Simulation summary

- InGaZnO4 (P2/m, monoclinic), Mn_Ga defect, Ga and Zn ordered in rows, charge +1, spin 3/2, about Cs symmetry, nucleus: In with 6 O at 2.13 to 2.26 Å, 3.62 Å from the atom with the most spin, mean of 2 alike: HSE06 (remark: the isotropic part lacks core polarization) A_iso(¹¹⁵In) 9.18 MHz, b(¹¹⁵In) (A∥ = a + 2b) 0.92 MHz
- c-In2O3, nearest-neighbor Si_In–O_i pair, charge +2, spin 1/2, on the In site with 6 O at a mean 2.19 Å, about C1 symmetry, nucleus: In with 6 O at 2.11 to 2.21 Å, 4.47 Å from the atom with the most spin: HSE06 (remark: the isotropic part lacks core polarization) A_iso(¹¹⁵In) -19.6 MHz, b(¹¹⁵In) (A∥ = a + 2b) 1.53 MHz
- ZnO, nearest-neighbor In_Zn–Va_Zn pair, charge 0, spin 1/2, about C1 symmetry, nucleus: In with 4 O at 1.98 to 2.16 Å, part of the defect, 4.56 Å from the atom with the most spin: DD-PBE0 on HSE06 geometries (remark: the isotropic part lacks core polarization) A_iso(¹¹⁵In) -3.73 MHz, b(¹¹⁵In) (A∥ = a + 2b) 0.13 MHz
- Si, nearest-neighbor In_Si–Va_Si pair, charge -1, spin 1, about D3d symmetry, nucleus: In with 6 Si at 2.83 to 2.85 Å, part of the defect, 2.83 Å from the atom with the most spin: PBEsol on HSE06 geometries (remark: the isotropic part lacks core polarization) A_iso(¹¹⁵In) -143 MHz, b(¹¹⁵In) (A∥ = a + 2b) 1.27 MHz
- InP, Va_In defect, charge -2, spin 1/2, about C3v symmetry, nucleus: In with 4 P at 2.55 to 2.58 Å, 2.56 Å from the atom with the most spin, mean of 3 alike: r2SCAN on HSE06 geometries (remark: the isotropic part lacks core polarization; in a test radical the isotropic part was over 25% off the all-electron value) A_iso(¹¹⁵In) -81.4 MHz, b(¹¹⁵In) (A∥ = a + 2b) -1.83 MHz